First-principles data

Q: What does PBE0-D3(BJ) on r2SCAN+rVV10 geometries give for the reaction Si-CH3 + HBr → Si-Br + CH4 of one molecule with one Si-CH3 bond in amorphous SiC:H with a hydrogen content of 42 at.% (simulation cell Si40C44H60) (at one typical 1.89 Å bond of the attacked SiC4 unit, leaving-group C attached to 3 H and 1 Si, its other bonds at 111°, 111° and 112° to this one) (remark: barely checked against measurements; the glass is a bond-switching model; probably about 0.2 eV too low, to judge by coupled cluster on molecules)?
A: The reaction barrier measured from the free molecule and the empty glass is 1.40 eV and the ΔE‡ relative to the molecule's lowest minimum beside the bond is 0.74 eV.

Task: estimate the HSE06 on r2SCAN+rVV10 geometries result for Ce-substituted Pca2₁ HfO2, 12.5% of cation sites (ε = +2% (biaxial), (111) film, Hf28Ce4O64 SQS supercell, uniform P reversal, oxygen moving across the cation planes via a Pbcm structure) (remark: not checked against measurements).
Answer: polarisation switching barrier 201.1 meV per formula unit

Task: estimate the r2SCAN result for the Cl_i defect in MoSi2 (I4/mmm, tetragonal) (Cl at its preferred site, with 2 Mo and 6 Si in its coordination shell).
Answer: minimum Cl-Mo distance 2.18 Å, minimum Cl-Si distance 2.21 Å and separation of the chlorine atom from the closest ideal Cl-neighboring silicon lattice site 1.65 Å

Q: What does DD-PBE0 on HSE06 geometries give for the Hg_In defect in bixbyite In2O3 (charge 0, spin 1/2, on the In site with 6 O at a mean 2.19 Å, about C2 symmetry, nucleus: In with 6 O at 2.11 to 2.22 Å, 4.17 Å from the atom with the most spin, mean of 2 alike)?
A: The NQCC of ¹¹⁵In is 158 MHz and the spin-up minus spin-down electron count in the atom's Voronoi cell is -0.001 electrons.

Q: What does r2SCAN+rVV10//rev-vdW-DF2 give for the reaction Al(C2H5)3Cl* → Al(C2H5)3* + Cl* on Al-terminated D023-ZrAl3(110) (remark: this method puts whole depositions too far uphill)?
A: The energy change of the surface reaction, each species adsorbed on its own is -0.58 eV.

Q: What does r2SCAN give for an unsupported (0001) film with a thickness of 1.93 nm, made of Al3Ir (P63/mmc, hexagonal) (15 atomic layers, Al termination on both faces, as-cut d_12 = 1.32 Å to the mixed Al/Ir subsurface layer) (remark: magnetic here, unlike the bulk, perhaps spuriously)?
A: The separation of atomic planes 1 and 2 from the top after relaxation is 1.196 Å, the separation of atomic planes 2 and 3 from the top after relaxation is 1.376 Å and the separation of atomic planes 3 and 4 from the top after relaxation is 1.220 Å.

Q: What does HSE06 give for N_i near the SiO2/Si3N4 interface (1.1 Å deep in a-SiO2 from interface 2, 1 N + 1 Si bonded in charge state +1, 3 Si bonded in charge state -3) (remark: one site in one model; the defect moves or rebonds away from this site)?
A: The net spin moment, q = -3 is 0.00 Bohr magnetons, the minimum bond length at the N atom (N–Si bond), charge state -3 is 1.670 Å and the intrinsic atomic orbital (IAO) partial charge of N in charge state -3 is -1.17 e.

Task: estimate the r2SCAN result for an O atom (bonded to 1 In, 2 Ga and 1 Zn; 3.35 Å from the defect) at interstitial H (charge -1; as H on metal; nearest metals In at 1.9 Å, In at 2.0 Å, Ga at 3.0 Å, Ga at 3.2 Å and In at 3.4 Å) in amorphous In-Ga-Zn oxide (In:Ga:Zn = 2:3:1) (remark: such values missed their lab check; a learned potential made the glass; the structure isn't a minimum in HSE06; usually not the lowest form at this charge).
Answer: C_Q(¹⁷O) 5.06 MHz and EFG asymmetry parameter η 0.46

Q: What does r2SCAN+rVV10 give for an O atom (in C4H10AlO3; bonded to O and C) of the adsorbed product of the step O-AlEt2* + O3 → O-AlEt(OOOEt)* (earlier: AlEt3 monomer binds at O-H and loses Et as C2H6) on (101) surface of α-cristobalite SiO2 with a single-silanol density of 4.9 nm⁻² (θ = 0.61 nm⁻²) (remark: the product may have lower forms)?
A: The d(O–O) is 1.43 Å, the bond length d(O-C) is 1.43 Å and the height above the topmost non-hydrogen atom of the adsorbate-free surface is 1.8 Å.

Task: estimate the ωB97M-V/SMD//B3LYP-D4 with no outer waters result for the [Mn(H3SiO4)(OH)(H2O)4] species in an aqueous medium (octahedral, sextet, ligand bound by 1 O, protonated at O ×3; ligand, in any protonation state: silicate).
Answer: Wiberg bond index between Mn and the ligand O atom 0.23, Wiberg bond index (WBI) between Mn and the hydroxo ligand 0.26, lowest Mn–OH2 Wiberg bond index 0.12 and maximum manganese–water bond order (Wiberg) 0.13

Task: estimate the one-shot HSE06 on r2SCAN+rVV10 orbitals and geometries result for an m-HfO2 (111) slab in vacuum (P21/c, 6 cation layers) (bare, Ti_Hf doping, 1 per 49 Å² cell, dopants in the topmost cation layer) (remark: not checked against measurements; the k-mesh can miss a band edge).
Answer: IE (dopant-side face) 8.19 eV, IP (far surface) 7.93 eV, electron affinity E_ea of the film face nearer the dopant atoms 2.83 eV, depth of the conduction band minimum below the vacuum level of the far face 2.58 eV and calculated E_gap (counting any surface states) 5.35 eV

Task: estimate the optB88-vdW//rev-vdW-DF2 result for the reaction RuCl2(CO)3* → RuCl2(CO)2* + CO* on Ru/Si-terminated CsCl-type RuSi(110) precovered with 10.3 H per nm² (lateral cell area: 0.97 nm²) (remark: the same calculation in rev-vdW-DF2 missed its lab check on clean surfaces' barriers).
Answer: forward activation barrier from the adsorbed reactant 0.36 eV, apparent activation energy relative to the gas-phase reactant -1.56 eV and change in transition-state energy from the clean surface, with both energies relative to the gas 1.09 eV

Task: estimate the rev-vdW-DF2 result for the reaction W(C2H4)Cl5* → WCl5* + C2H4* on W(110) (remark: this method missed its lab check; the path may rise further; only an estimate, as no saddle converged).
Answer: forward activation barrier from the adsorbed reactant 0.02 eV

Task: estimate the HSE06 ΔSCF on r2SCAN geometries result for S_O–Sc_Hf in monoclinic HfO2 (P21/c, monoclinic) (charge +1, on the O site with 3 Hf at 2.04 to 2.14 Å, atom: S with 1 O at 1.70 Å, 1 Sc at 2.46 Å and 5 Hf at 2.50 to 3.34 Å, part of the defect) (remark: such values missed their lab check, which had only other elements).
Answer: S 2p XPS chemical shift vs. S on the O site (q = 0) 2.87 eV

Task: estimate the PBEsol on HSE06 geometries result for Ge_Y–O_i in cubic O3Y2 (charge +2, spin 1/2, on the Y site with 6 O at a mean 2.28 Å, about C1 symmetry, nucleus: O with 3 Y at 2.26 to 2.35 Å and 1 O at 2.58 Å, with the most spin).
Answer: isotropic ¹⁷O hyperfine constant A_iso -21.5 MHz, anisotropic ¹⁷O hyperfine coupling constant b (A∥ = a + 2b) -86.2 MHz, ¹⁷O C_Q -9.66 MHz and spin-up minus spin-down electron count in the atom's Voronoi cell 0.591 electrons

Q: What does PBEsol on r2SCAN geometries give for an O vacancy (3.8 Å into the amorphous HfO2 from the electrode's outer plane; nearest its centre are Hf at 2.0 Å, Hf at 2.0 Å and Hf at 2.4 Å) in a stack of Ti3AlC(001)/a-HfO2/Ti3AlC(001) stack (remark: atoms' shifts narrowly missed their lab check; one small model of the interface; the stack's own moments are left out)?
A: The mean initial-state O 1s core-level shift (CLS) in binding energy due to the defect for 2 atoms at 2.7 Å from its centre is 0.04 eV, the O 1s ΔBE due to the defect (initial state, single atom, r = 2.8 Å from the defect centre) is 0.09 eV, the mean initial-state O 1s core-level shift (CLS) in binding energy due to the defect for 3 atoms at 2.9 Å from its centre is 0.00 eV, the O 1s ΔBE due to the defect (initial state, single atom, r = 3.3 Å from the defect centre) is 0.03 eV, the O 1s ΔBE due to the defect (initial state, single atom, r = 3.4 Å from the defect centre) is -0.01 eV and the Hf 4f ΔBE due to the defect (initial state, single atom, r = 3.6 Å from the defect centre) is 0.04 eV.